Relaxed structures from a DFT study of the gas-phase protolysis Co(tmeda)Cl2 + H2O2 → Co(tmeda)(OOH)Cl + HCl; tmeda: tetramethylethylenediamine

They can include metastable forms and fragments. Learned potentials proposed many of the starting structures.

A free molecule (6 C, 1 Cl, 1 Co, 17 H, 2 N and 2 O atoms, quartet), relaxed in ωB97X-D3(BJ):
29
pbc="F F F"
Co -0.655 1.204 -0.122
C 1.365 -0.056 -1.891
H 0.533 -0.725 -2.142
H 1.278 0.82 -2.544
H 2.327 -0.572 -2.075
N 1.269 0.381 -0.489
C 2.333 1.351 -0.189
H 3.334 0.893 -0.301
H 2.245 2.201 -0.879
H 2.204 1.731 0.833
C 1.318 -0.761 0.446
H 2.15 -1.443 0.189
H 1.521 -0.358 1.448
C -0.001 -1.526 0.454
H 0.074 -2.399 1.128
H -0.214 -1.911 -0.552
N -1.123 -0.651 0.847
C -1.193 -0.487 2.307
H -0.25 -0.081 2.691
H -1.411 -1.454 2.8
H -1.977 0.241 2.552
C -2.401 -1.16 0.328
H -2.621 -2.17 0.72
H -3.207 -0.477 0.63
H -2.367 -1.181 -0.77
Cl -0.469 2.757 1.463
O -1.647 1.103 -1.688
O -0.904 1.99 -2.562
H -1.512 2.739 -2.633

The reactants' complex (6 C, 2 Cl, 1 Co, 18 H, 2 N and 2 O atoms, quartet), relaxed in ωB97X-D3(BJ):
31
pbc="F F F"
Co -0.919 -0.55 0.513
C 1.075 -0.071 2.77
H 0.235 -0.049 3.477
H 1.34 -1.119 2.59
H 1.934 0.47 3.21
N 0.655 0.557 1.506
C 0.266 1.953 1.765
H 1.128 2.532 2.149
H -0.546 1.967 2.502
H -0.12 2.428 0.856
C 1.735 0.471 0.505
H 2.567 1.154 0.762
H 2.13 -0.555 0.535
C 1.217 0.786 -0.893
H 2.048 0.755 -1.621
H 0.806 1.805 -0.918
N 0.141 -0.148 -1.29
C 0.702 -1.408 -1.812
H 1.29 -1.218 -2.729
H -0.12 -2.098 -2.035
H 1.34 -1.882 -1.056
C -0.737 0.467 -2.302
H -1.52 -0.248 -2.579
H -0.161 0.75 -3.203
H -1.22 1.357 -1.875
Cl -0.484 -2.64 1.264
Cl -2.696 0.834 0.773
O -2.33 -1.835 -0.897
H -2.455 -2.557 -0.256
O -3.646 -1.35 -1.149
H -3.656 -0.559 -0.561
